First-principles data

## AlB2-type VB2 [P6/mmm]
r2SCAN meta-GGA results
calculated density: 5.18 g/cm3
energy relative to the most stable decomposition products: -61 meV atom⁻¹
E_coh: 6.46 eV/atom
electronic density of states at the Fermi level N(EF): 0.39 per eV per atom
experimental value: density 5.1 g/cm³ (AlB2 type, X-ray density), cohesive energy 438.2 kcal/mol (derived from formation enthalpy at 298 K)

## Mg-Nb compound MgNb [P4/nmm, tetragonal]
r2SCAN meta-GGA results
calculated density: 4.84 g/cm3
energy relative to the most stable decomposition products: 66 meV atom⁻¹
E_coh: 4.01 eV/atom
electronic density of states at the Fermi level N(EF): 0.72 per eV per atom

## Zr2FePd [Fm-3m]
r2SCAN meta-GGA results
calculated density: 8.06 g/cm3
energy relative to the most stable decomposition products: 143 meV atom⁻¹
E_coh: 5.32 eV/atom
electronic density of states at the Fermi level N(EF): 1.04 per eV per atom

## Cu₂RuWO₆ (copper ruthenium tungsten oxide) [P1̄, triclinic]
r2SCAN meta-GGA results
calculated density: 7.40 g/cm3
energy relative to the most stable decomposition products: 58 meV atom⁻¹
E_coh: 5.29 eV/atom
electronic density of states at the Fermi level N(EF): 0.16 per eV per atom

## LiMnSe₂ (lithium manganese selenide) [Pnnm, orthorhombic]
r2SCAN meta-GGA results
calculated density: 4.77 g/cm3
energy relative to the most stable decomposition products: -6 meV atom⁻¹
E_coh: 3.50 eV/atom

## Zr₄C₃ (zirconium carbide) [Pm3̄m, cubic]
r2SCAN meta-GGA results
calculated density: 6.43 g/cm3
energy relative to the most stable decomposition products: 133 meV atom⁻¹
E_coh: 7.31 eV/atom
electronic density of states at the Fermi level N(EF): 0.26 per eV per atom

## La-Mn-Ni compound LaMnNi₂ [P4̄m2, tetragonal]
r2SCAN meta-GGA results
calculated density: 7.25 g/cm3
energy relative to the most stable decomposition products: 13 meV atom⁻¹
E_coh: 4.38 eV/atom

## Lu2 Ni1 O5 [C2/m, monoclinic]
r²SCAN+U results
calculated density: 8.50 g/cm3
energy relative to the most stable decomposition products: 81 meV atom⁻¹

## VTe₂ (vanadium telluride) [C2/m, monoclinic]
r²SCAN+rVV10 results
calculated density: 6.55 g/cm3
E_coh: 3.76 eV/atom
electronic density of states at the Fermi level N(EF): 0.474 per eV per atom

## Mo3 N4 P1 [R3m, rhombohedral]
r²SCAN+rVV10 results
calculated density: 7.46 g/cm3
energy relative to the most stable decomposition products: 5 meV atom⁻¹
electronic density of states at the Fermi level N(EF): 0.18 per eV per atom

## Y3ThH6 [R-3m]
r²SCANh results
calculated density: 6.01 g/cm3
energy relative to the most stable decomposition products: 24 meV atom⁻¹

## NiPd₂O₃ (nickel palladium oxide) [P4₂/mmc, tetragonal]
r²SCAN+U results
calculated density: 7.35 g/cm3
energy relative to the most stable decomposition products: 86 meV atom⁻¹
electronic density of states at the Fermi level N(EF): 0.09 per eV per atom

## Ge1 O4 Sn2 [P1̄, triclinic]
r²SCAN+rVV10 results
calculated density: 5.86 g/cm3
energy relative to the most stable decomposition products: 54 meV atom⁻¹
E_coh: 4.82 eV/atom

## K2Pt [P63/mmc]
r²SCAN+rVV10 results
calculated density: 5.28 g/cm3
E_coh: 2.62 eV/atom

## Co₃In₂P₄ (cobalt indium phosphide) [P2₁/c, monoclinic]
r²SCAN+rVV10 results
calculated density: 6.48 g/cm3
energy relative to the most stable decomposition products: 70 meV atom⁻¹
E_coh: 4.19 eV/atom
electronic density of states at the Fermi level N(EF): 0.31 per eV per atom

## LiNiCr₄S₈ (lithium nickel chromium sulfide) [F4̄3m, cubic]
r2SCAN meta-GGA results
calculated density: 3.63 g/cm3
energy relative to the most stable decomposition products: 18 meV atom⁻¹
E_coh: 4.13 eV/atom
electronic density of states at the Fermi level N(EF): 0.00 per eV per atom

## As1 P3 Y5 [Cm, monoclinic]
r2SCAN meta-GGA results
calculated density: 4.47 g/cm3
energy relative to the most stable decomposition products: 24 meV atom⁻¹
E_coh: 5.37 eV/atom
electronic density of states at the Fermi level N(EF): 0.26 per eV per atom

## Bi₂IrSe₅ (bismuth iridium selenide) [P1̄, triclinic]
r²SCAN+rVV10 results
calculated density: 7.85 g/cm3
energy relative to the most stable decomposition products: 52 meV atom⁻¹
E_coh: 3.65 eV/atom

## CrFe3As3 [C2/m]
r²SCAN+rVV10 results
calculated density: 7.03 g/cm3
energy relative to the most stable decomposition products: 69 meV atom⁻¹
E_coh: 4.08 eV/atom
electronic density of states at the Fermi level N(EF): 0.54 per eV per atom

## Hf-Zr-Cr compound HfZrCr₄ [F4̄3m, cubic]
DFT (PBEsol) results
calculated density: 9.14 g/cm3
energy relative to the most stable decomposition products: 1 meV atom⁻¹
electronic density of states at the Fermi level N(EF): 0.58 per eV per atom

## As1 K1 O5 Tc1 [Pna2₁, orthorhombic]
r2SCAN meta-GGA results
calculated density: 4.07 g/cm3
energy relative to the most stable decomposition products: -27 meV atom⁻¹
E_coh: 4.73 eV/atom

## TcAg2Zn [P4/nmm]
r2SCAN meta-GGA results
calculated density: 10.04 g/cm3
energy relative to the most stable decomposition products: 20 meV atom⁻¹
E_coh: 3.40 eV/atom
electronic density of states at the Fermi level N(EF): 0.33 per eV per atom

## Cs₄MnFe₃O₈ (cesium manganese iron oxide) [P2₁2₁2, orthorhombic]
HSE06 hybrid DFT results
calculated density: 5.00 g/cm3
energy relative to the most stable decomposition products: 43 meV atom⁻¹

## SnSe₂ (tin selenide) [C2/m, monoclinic], treated as non-magnetic
r²SCAN+rVV10 results
calculated density: 4.50 g/cm3
E_coh: 3.27 eV/atom
experimental value: SnSe2 (P-3m1): cohesive energy 3.03 eV per atom (heats of formation); SnSe2 (trigonal, P-3m1): density 6.01 g/cm³

## C1 O6 Pt1 Sn1 [P2₁, monoclinic]
r²SCAN+rVV10 results
calculated density: 6.39 g/cm3
energy relative to the most stable decomposition products: 44 meV atom⁻¹
E_coh: 5.11 eV/atom

## Sc₃In₂N₅ (scandium indium nitride) [P4/nmm, tetragonal]
r2SCAN meta-GGA results
calculated density: 6.07 g/cm3
energy relative to the most stable decomposition products: 78 meV atom⁻¹
E_coh: 5.35 eV/atom

## Cu3Au-type Mn₃Ge
r2SCAN meta-GGA results
calculated density: 7.13 g/cm3
energy relative to the most stable decomposition products: 21 meV atom⁻¹
electronic density of states at the Fermi level N(EF): 0.54 per eV per atom

## Cd1 F2 O1 Rb2 [Immm, orthorhombic]
r²SCAN+rVV10 results
calculated density: 4.77 g/cm3
E_coh: 3.45 eV/atom

## Ge1 O3 V1 [R3̄, rhombohedral]
r²SCAN+U results
calculated density: 5.62 g/cm3
energy relative to the most stable decomposition products: 81 meV atom⁻¹

## N1 P1 Te1 [P1, triclinic]
r²SCAN+rVV10 results
calculated density: 4.44 g/cm3
energy relative to the most stable decomposition products: 93 meV atom⁻¹
E_coh: 3.77 eV/atom

## Fe2O3 [Imma]
r²SCAN+U results
calculated density: 4.82 g/cm3
energy relative to the most stable decomposition products: 38 meV atom⁻¹
experimental value: Fe2O3 (R-3c): density 5.25 g/cm³ (288 to 293 K)

## Ag1 Au1 C1 F6 [P6₃mc, hexagonal]
r²SCAN+rVV10 results
calculated density: 5.10 g/cm3
energy relative to the most stable decomposition products: 207 meV atom⁻¹
E_coh: 3.61 eV/atom